{"formula": "La2MgO4(001) slab", "sg": "Cmce", "case": "outermost layer half a plane of O, subsurface O", "xc": "r2SCAN", "outer atoms move out from slab middle (O) [Å]": -0.34}
{"formula": "VPd3", "sg": "Pm-3m", "case": "(111) surface, ending in VPd3 over VPd3", "xc": "r2SCAN", "outer atoms move out from slab middle (Pd) [Å]": 0.03, "outer atoms move out from slab middle (V) [Å]": -0.13}
{"formula": "Pd5GaAs", "sg": "P4/mmm", "case": "(112) surface, ending in 2 Pd over PdGaAs", "xc": "r2SCAN", "outer atoms move out from slab middle (Pd) [Å]": -0.14}
{"formula": "BaAg2SnS4", "sg": "I222", "case": "(001) surface, ending in Ag over 2 S", "xc": "r2SCAN", "outer atoms move out from slab middle (Ag) [Å]": -0.20}
{"formula": "Be4Te3Se(114) slab", "sg": "P-4m2", "case": "outermost layer Be4Te3Se, subsurface Be4Te3Se", "xc": "r2SCAN", "outer atoms move out from slab middle (Te) [Å]": 0.21, "outer atoms move out from slab middle (Se) [Å]": -0.07}
{"formula": "CaAl4O7", "sg": "C2/c", "case": "(20-1) surface, ending in Al over 2 O", "xc": "r2SCAN", "outer atoms move out from slab middle (Al) [Å]": -0.39}
{"formula": "MgBe2N2(10-11) slab", "sg": "P-3m1", "case": "outermost layer Be, subsurface N", "xc": "r2SCAN", "outer atoms move out from slab middle (Be) [Å]": -0.22}
{"formula": "BaPt2Sb2", "sg": "C2/m", "case": "(110) surface, ending in Pt over BaPtSb", "xc": "r2SCAN", "outer atoms move out from slab middle (Pt) [Å]": -0.48}
{"formula": "Co3Al2Si", "sg": "P4/mmm", "case": "(103) surface, ending in Co3Al2Si over Co3Al2Si", "xc": "r2SCAN", "outer atoms move out from slab middle (Al) [Å]": 0.06, "outer atoms move out from slab middle (Si) [Å]": -0.05}
{"formula": "fluorite plutonia(331) slab", "case": "outermost layer O, subsurface Pu", "xc": "r2SCAN", "outer atoms move out from slab middle (O) [Å]": -0.08}
{"formula": "Na2CaP2O7", "sg": "P-1", "case": "(011) surface, ending in Ca over 2 O", "xc": "r2SCAN", "outer atoms move out from slab middle (Ca) [Å]": -0.98}
{"formula": "Nd2Ni2In(100) slab", "sg": "P4/mbm", "case": "outermost layer half a plane of In, subsurface Ni", "xc": "r2SCAN", "outer atoms move out from slab middle (In) [Å]": -0.22}
{"formula": "Sr2Sn(OH)8(100) slab", "sg": "P21/c", "case": "outermost layer H (out of OH), subsurface O, H, O (out of OH) and Sr", "xc": "r2SCAN", "outer atoms move out from slab middle (H) [Å]": 0.23}
{"formula": "Ta14AuS2(0001) slab", "sg": "R-3", "case": "outermost layer Ta3S, subsurface Ta", "xc": "r2SCAN", "outer atoms move out from slab middle (S) [Å]": 0.25, "outer atoms move out from slab middle (Ta) [Å]": -0.20}
{"formula": "SrAgSeF(001) slab", "sg": "P4/nmm", "case": "outermost layer half a plane of Ag, subsurface Se", "xc": "r2SCAN", "outer atoms move out from slab middle (Ag) [Å]": -0.76}
{"formula": "Ba2MgSi2O7 (dibarium magnesium disilicate)", "sg": "P-421m", "case": "(001) surface, outermost layer 2 Ba, subsurface 2 O", "xc": "r2SCAN", "outer atoms move out from slab middle (Ba) [Å]": -0.38}
{"formula": "stranskiite (CuZn2(AsO4)2)", "case": "(011) surface, outermost layer Zn, subsurface O", "xc": "r2SCAN", "outer atoms move out from slab middle (Zn) [Å]": -0.67}
{"formula": "Ca2CrNbO6(010) slab", "sg": "P21/c", "case": "outermost layer 2 O, subsurface Ca", "xc": "r2SCAN+U", "outer atoms move out from slab middle (O) [Å]": -0.21}
{"formula": "Ca2MgO3(10-12) slab", "sg": "P-3m1", "case": "outermost layer Ca2MgO3, subsurface Ca2MgO3", "xc": "r2SCAN", "outer atoms move out from slab middle (Ca) [Å]": 0.06, "outer atoms move out from slab middle (Mg) [Å]": -0.23}
{"formula": "BaPt2Sn2", "sg": "P21/m", "case": "(010) surface, ending in BaPt2Sn2 over BaPt2Sn2", "xc": "r2SCAN", "outer atoms move out from slab middle (Ba) [Å]": 0.05}
{"formula": "ScRh3Ga2(0001) slab", "sg": "P-3m1", "case": "outermost layer half a plane of Sc, subsurface Rh", "xc": "r2SCAN", "outer atoms move out from slab middle (Sc) [Å]": -0.18}
{"formula": "K4SnO4 (potassium orthostannate)", "sg": "P-1", "case": "(-113) surface, outermost layer O, subsurface K", "xc": "r2SCAN", "outer atoms move out from slab middle (O) [Å]": -0.38}
{"formula": "ZnPt3O6(110) slab", "sg": "Cmmm", "case": "outermost layer half a plane of ZnPt, subsurface 2 O", "xc": "r2SCAN", "outer atoms move out from slab middle (Pt) [Å]": -0.58, "outer atoms move out from slab middle (Zn) [Å]": -0.51}
{"formula": "MoSi2-type Ti2Zn", "sg": "I4/mmm", "case": "(101) surface, ending in half a plane of Zn over Ti", "xc": "r2SCAN", "outer atoms move out from slab middle (Zn) [Å]": -0.03}